First-principles data

Within HSE06, the (100) surface of Pd3InSn2 (Cmcm) (12.2 Å film) is found to have a work function of 4.51 eV.
Within r²SCAN, the (110) surface of Fe3Co3Ni (I4mm) (5.2 Å film) is found to have a work function of 4.43 eV.
ZrV2B2(100) (I4/mmm, tetragonal) (film thickness 6.8 Å) was studied in PBEsol, where its work function equals 4.15 eV.
FeCo2Ni2(11-20) (R3m, rhombohedral) (film thickness 6.1 Å) was studied in PBEsol, where its work function equals 4.50 eV.
Within r²SCAN+D3(BJ), MgAuSb(110) (F-43m, cubic) (film thickness 9.1 Å) is found to have a work function of 4.01 eV.
Within vdW-DF3-opt1, the (110) surface of Hf2TaNi (P4/mmm) (13.2 Å film) is found to have a work function of 4.26 eV.
Substitutional Ga on the Si site in a sheet of silicon disulfide (SiS2) (x_Ga = 4.17%) was studied in r²SCAN+rVV10, where its work function equals 6.66 eV.
Within r²SCAN+D3(BJ)-ATM+SOC, the (001) surface of HfNbAg (P4/nmm) (9.6 Å film) is found to have a work function of 3.88 eV.
HfNiP(11-20) (P63/mmc, hexagonal) (film thickness 3.7 Å) was studied in r²SCAN, where its work function equals 4.16 eV.
Within r²SCAN+D3(BJ)+SOC, CaTiIr2Ge(100) (I-4m2, tetragonal) (film thickness 8.1 Å) is found to have a work function of 3.72 eV.
UCu2Ge2(100) (I4/mmm, tetragonal) (film thickness 7.9 Å) was studied in r²SCAN, where its work function equals 3.96 eV.
A 2D sheet of SnBiSe (P3m1, trigonal) (2 ML) was studied in mTASK (remark: doubtful), where its work function equals 2.54 eV.
Within PBEsol, Au3In4Sb2(010) (Immm, orthorhombic) (film thickness 4.7 Å) is found to have a work function of 4.45 eV.
A thin film exposing the (110) face of Pt3Pd2 (thickness ≈ 8 Å, indexed as {100} in the underlying cubic cell, Cu substituted for the outermost Pd) was studied in LDA, where its work function equals 5.53 eV.
Hf2Zr3N4(10-11) (P-3m1, trigonal) (film thickness 10.9 Å) was studied in TM, where its work function equals 3.46 eV.
Ba5Sr2Au2(11-20) (P-3m1, trigonal) (film thickness 8.9 Å) was studied in AM05, where its work function equals 0.98 eV.
Within r²SCAN, a thin film exposing the (100) face of Ta3Mo (roughly 9 Å in thickness, corresponding to a {110} face of the cubic parent) is found to have a work function of 4.78 eV.
Within HISS, BaMgAl2Si(010) (Imm2, orthorhombic) (film thickness 9.2 Å) is found to have a work function of 3.30 eV.
Within HSE06, a thin film exposing the (001) face of MnAsSe (≈8-Å-thick layer with the outermost As substituted by P, indices in the ordered crystal's lattice basis) (remark: doubtful) is found to have a work function of 4.82 eV.
The (100) surface of Ca2Ni2Zn (Immm) (8.2 Å film) was studied in r²SCAN-L, where its work function equals 3.02 eV.
Within PBEsol, V3Se4(0001) (P63/m, hexagonal) (film thickness 6.6 Å) is found to have a work function of 4.70 eV.
Within HSE06, the (001) surface of IrCo8 (I4/mmm) (7.0 Å film) (remark: doubtful: the cells may be in different spin or electronic states, so their differences needn't come from the stated change) is found to have a work function of 4.19 eV.
Within PBEsol, the (110) surface of Fe5Co2Pt2Ni (P4mm) (5.7 Å film) is found to have a work function of 4.97 eV.
Within HSE06, MgZrPdCu(110) (F-43m, cubic) (film thickness 9.1 Å) is found to have a work function of 3.57 eV.